HSE06 on r2SCAN geometries run on amorphous InGaZnO4, O atom (neighbours Ga at 1.86 Å (which has 4 O), Zn at 1.98 Å (4 O), Zn at 2.01 Å (3 O); 3.25 Å from the defect) at an O vacancy (charge +1; the missing O was bonded to 2 Ga and 2 Zn; nearest metals Ga at 1.6 Å, Zn at 1.9 Å, Zn at 2.4 Å, Ga at 2.4 Å and Zn at 3.5 Å) (remark: not checked against measurements; a learned potential made the glass; this form is never the stable one in HSE06) finished: ¹⁷O isotropic hfcc = -42.7 MHz, principal value of A(¹⁷O) with the smallest magnitude = -33.6 MHz, principal value of A(¹⁷O) with the second-largest magnitude = -33.7 MHz, principal ¹⁷O hyperfine coupling constant of largest magnitude = -60.7 MHz